Simulation summary

| compound | symmetry | theory | remark | formation energy from the elements [eV/atom] |
|---|---|---|---|---|
| As2 Ca2 Cd2 P1 Sb1 Sr2 | Cm, No. 8 | LAK | doubtful: it includes the strain energy of another functional's geometry | -0.99 |